When ideal, defect-free fcc Ir (pulled normal to (331) at 0 K with the lateral lattice held and no shear, in its smallest cell, which allows no slip, tension positive) is calculated with PBEsol, the normal stress σ at a strain of 0% is 0.0 GPa, the normal stress σ at a strain of 3% is 19.4 GPa, the normal stress σ at a strain of 6% is 33.1 GPa, the normal stress σ at a strain of 9% is 42.1 GPa, the normal stress σ at a strain of 12% is 47.1 GPa and the normal stress σ at a strain of 15% is 49.6 GPa. We ran r2SCAN on ideal, defect-free fcc Cu (pulled normal to (335) at 0 K with the lateral lattice held and no shear, in its smallest cell, which allows no slip, tension positive) and found that its normal stress σ at a strain of 18% is 23.0 GPa, its normal stress σ at a strain of 21% is 23.5 GPa, its normal stress σ at a strain of 22.5% is 23.5 GPa, its normal stress σ at a strain of 23.25% is 23.5 GPa, its normal stress σ at a strain of 24% is 23.5 GPa and its normal stress σ at a strain of 27% is 23.0 GPa. When a Σ9 (221)[1-10] symmetric tilt grain boundary in face-centred cubic Al with Cd replacing Al at the boundary (one Cd atom per 0.48 nm² of boundary, pulled along its normal at 0 K with the lateral lattice held, 80-site bicrystal 5.6 Å across at its narrowest with boundaries 14 Å apart, strain counted from the clean bicrystal's length, tension positive) is calculated with PBEsol, the normal stress σ at a strain of 18% is 8.4 GPa, the normal stress σ at a strain of 19.5% is 8.9 GPa, the normal stress σ at a strain of 20.25% is 9.1 GPa and the normal stress σ at a strain of 21% is 7.0 GPa.